Simulation summary

With r2SCAN+rVV10, we obtain for the etch step (*O)3Si(OSi(CH3)3) + HF(g) + H2O(g) → (*O)2SiF(OSi(CH3)3) + *OH + H2O(g) (HF breaking the Si-O back bond, with H2O as the proton's relay) on TMS-functionalized amorphous SiO2 with 2.1 O-TMS groups/nm² and 2.1 OH groups/nm² (at the silicon atom originally bound to oxygen at 1.59, 1.61, 1.65 and 1.65 Å, with the 1.61 Å bond being cleaved, 1.45 nm² slab model) (remark: one patch of a glass that a learned potential made; one site of one small amorphous model) a length of the newly formed Si–F bond in the product of 1.57 angstrom and a length of the newly formed O–H bond in the product of 0.96 angstrom.